tetragonal PdZn8 (space group I4/mmm) was studied in LDA (remark: doubtful: it includes the strain energy of another functional's geometry), where its ΔEf equals -0.13 eV/atom. The (10-11) surface plane of hexagonal Ti2Ta (space group P6/mmm) (11.3 Å thick layer) was studied in HSEsol (remark: doubtful: it includes the strain energy of another functional's geometry), where its γ_surf equals 2.65 J/m2. Within r2SCAN+D3(BJ), Sb_Te in orthorhombic W3MoSe6Te2 (space group Pmm2) (1 out of 4) is found to have a ΔE_sub of 1.37 eV. Ti_Al in orthorhombic YAlO3 (yttrium monoaluminate) (space group Pnma) (1 out of 8) was studied in HSE06, where its ΔE_sub equals 0.50 eV. The (101) surface plane of tetragonal CeCuOTe (space group P4/nmm) (11.1 Å thick layer) was studied in PBEsol, where its average nearest-neighbor distance equals 2.395 angstrom, its geometric slab thickness excluding atomic radii equals 10.89 angstrom and its shortest nearest-neighbor distance equals 2.187 angstrom. tetragonal Mg2AgGaS4 (space group I-42m) was studied in SevenNet-0 (machine-learned potential) (remark: without LO-TO splitting), where its highest phonon wavenumber at q = 0 (without LO–TO splitting) equals 313 cm^-1. V_Au[0] (next to 12 Au) in cubic PtAu7 (space group Fm-3m) (in the platinum-rich limit, using a cell of 32 atoms) was studied in PET-OMat-S (machine-learned potential), where its energy of formation equals 0.30 eV. Within r2SCAN+D4, monoclinic Ba2SiSSe3 (space group P21/m) is found to have a theoretical width of the largest electronic gap close to EF of 2.917 eV and a theoretical ε(lowest unoccupied) − ε(highest occupied) of 2.917 eV. Within PBEsol, Li_Cu in kaliochalcite (KH3Cu2S2O10) (1 out of 4) is found to have a total spin moment per cell of 2 μ_B and a maximum site-projected spin moment of 0.483 μ_B. Within r2SCAN, cubic ordered AlTe0.75S0.25 (space group Pm-3m) is found to have a ΔEf of -0.22 eV/atom. The (010) surface of Bi4SeTe5 (space group C2/m) (8.7 Å film) was studied in PBEsol, where its average nearest-neighbor distance equals 2.877 angstrom, its geometric slab thickness excluding atomic radii equals 7.408 angstrom and its shortest nearest-neighbor distance equals 2.792 angstrom. Nb substituting for Ta in Ba3Ta4O12 (space group Im-3m) (1 in 8) was studied in r2SCAN+SOC (remark: doubtful: it includes the strain energy of another functional's geometry), where its ΔE_sub equals 0.34 eV. Within HSE06, V_Sn[0] (site 3 of 3) in monoclinic PbSn5Se6 (space group C2/m) (36-atom cell, chemical potentials of the pure elements) (remark: doubtful: it includes the strain energy of another functional's geometry) is found to have an energy of formation of 0.59 eV. Within HSE06, the (010) surface plane of monoclinic CsHgBrI2 (space group P21/m) (16.8 Å thick layer) is found to have a theoretical band gap of 3.35 eV. Within PBEsol, Gd_Y in hexagonal Y2Fe3Si (space group P63/mmc) (1 out of 12) is found to have an a-axis lattice constant of 5.096 angstrom, a c-axis length of 8.145 angstrom, an average of the 16 shortest interatomic distances from the doping site of 3.000 angstrom and a ΔV_atom/V_atom of 0.014 %. Within WC, the (001) surface of Au8AgIn2 (space group Immm) (11.8 Å film) is found to have a work function φ of 4.47 eV.